Computed values

transition-state theory on PBEsol with r2SCAN+rVV10's prefactor predicts that a single Ag adatom at a close-packed step of Al(100) (remark: the same calculation in r2SCAN+rVV10 missed its lab check on barriers) has a rate per path of hopping on the terrace (25 °C) of 44 s⁻¹, a rate per path of hopping on the terrace (100 °C) of 6600 s⁻¹, a rate per path of hopping on the terrace (250 °C) of 2e+06 s⁻¹ and a rate per path of hopping on the terrace (400 °C) of 4.7e+07 s⁻¹. transition-state theory on r2SCAN+rVV10 with RPBE's prefactor gives a lone Pd adatom at a square-microfaceted A step on Co(0001) (remark: this method missed its lab check on barriers; only a scale, as the barrier is under 3 kT) a rate per path of hopping on the terrace (400 °C) of 1e+11 s⁻¹. transition-state theory on PBEsol gives a lone In adatom at a square-microfaceted A step on Pd(111) (remark: the same calculation in r2SCAN+rVV10 missed its lab check on barriers; only a scale, as the barrier is under 3 kT) a rate per path of hopping on the terrace (100 °C) of 7.6e+10 s⁻¹, a rate per path of hopping on the terrace (250 °C) of 1.8e+11 s⁻¹ and a rate per path of hopping on the terrace (400 °C) of 2.8e+11 s⁻¹. transition-state theory on RPBE with PBEsol's prefactor gives a single Ag adatom at a close-packed step of V(110) (remark: the same calculation in r2SCAN+rVV10 missed its lab check on barriers; only a scale, as the barrier is under 3 kT) a rate per path of hopping on the terrace (400 °C) of 6.3e+10 s⁻¹. transition-state theory on RPBE with r2SCAN+rVV10's prefactor predicts that a single Fe adatom at a close-packed step of Mo(110) (remark: the same calculation in r2SCAN+rVV10 missed its lab check on barriers) has a rate per path of hopping on the terrace (25 °C) of 230000 s⁻¹, a rate per path of hopping on the terrace (100 °C) of 5.6e+06 s⁻¹, a rate per path of hopping on the terrace (250 °C) of 2.1e+08 s⁻¹ and a rate per path of hopping on the terrace (400 °C) of 1.6e+09 s⁻¹. transition-state theory on RPBE with r2SCAN+rVV10's prefactor gives a single chromium adatom at the B-type step edge, with its triangular microfacet, on silver (111) (remark: the same calculation in r2SCAN+rVV10 missed its lab check on barriers; only a scale, as the barrier is under 3 kT) a rate per path of hopping on the terrace (25 °C) of 5.3e+11 s⁻¹, a rate per path of hopping on the terrace (100 °C) of 6.5e+11 s⁻¹, a rate per path of hopping on the terrace (250 °C) of 8.4e+11 s⁻¹ and a rate per path of hopping on the terrace (400 °C) of 9.6e+11 s⁻¹. transition-state theory on r2SCAN+rVV10 with PBEsol's prefactor predicts that a single Au adatom at a close-packed step of Ta(110) (remark: this method missed its lab check on barriers; the program warned about an electronic state; the slab's magnetism may be an artefact) has a rate per path of hopping on the terrace (25 °C) of 44000 s⁻¹, a rate per path of hopping on the terrace (100 °C) of 1.3e+06 s⁻¹, a rate per path of hopping on the terrace (250 °C) of 5.9e+07 s⁻¹ and a rate per path of hopping on the terrace (400 °C) of 5e+08 s⁻¹. transition-state theory on RPBE with r2SCAN+rVV10's prefactor gives a lone Bi adatom at a square-microfaceted A step on Re(0001) (remark: the same calculation in r2SCAN+rVV10 missed its lab check on barriers; only a scale, as the barrier is under 3 kT) a rate per path of hopping on the terrace (25 °C) of 1.4e+11 s⁻¹, a rate per path of hopping on the terrace (100 °C) of 1.9e+11 s⁻¹, a rate per path of hopping on the terrace (250 °C) of 2.8e+11 s⁻¹ and a rate per path of hopping on the terrace (400 °C) of 3.5e+11 s⁻¹. transition-state theory on PBEsol gives a single Ta adatom at a B step (with a triangular microfacet) of Hf(0001) (remark: the same calculation in r2SCAN+rVV10 missed its lab check on barriers; the search for paths was incomplete; the adatom is metastable, as it's lower once it enters or rearranges the surface; a saddle lies slightly off the traced path; the saddle is unconfirmed; only a scale, as the barrier is under 3 kT) a rate per path of hopping on the terrace (25 °C) of 2.1e+11 s⁻¹, a rate per path of hopping on the terrace (100 °C) of 3e+11 s⁻¹, a rate per path of hopping on the terrace (250 °C) of 4.6e+11 s⁻¹ and a rate per path of hopping on the terrace (400 °C) of 5.7e+11 s⁻¹.